Hf2ZrTi3N6 in C2/m, +1.6% uniaxial strain along [100] by MS1 => volume 11 Å³/atom
MnCoPtAl in #216 by GGA-PBEsol => volume 13 Å³/atom